DFT results

Within DLPNO-CCSD(T)/CBS//B3LYP-D4 plus ωB97M-V/SMD solvation, Si–Si bond rupture on H₂O attack in aqueous medium (silicon represented by the cluster Si(SiH₃)(OH)F–SiH₃) (3 additional explicit water molecules, pure water, associative mechanism) (remark: this method missed its lab check) is found to have a Gibbs free energy barrier at 25 °C (largest rise from the reactants or any preceding minimum) of 95.3 kJ mol⁻¹ and a log10 of the per-bond transition state theory rate in s⁻¹ at 25 °C in pure H2O of -3.9.

Within RPBE//rev-vdW-DF2, the CH₃CHC/Ir(211) adsorption system (remark: the same calculation in rev-vdW-DF2 missed its lab check) is found to have a formation energy w.r.t. CH₄(g) + H₂(g) of 2.70 eV.